Bi2NiFeO6 [R3]
functional: r2SCAN+U
ΔH_f: -1.34 eV/atom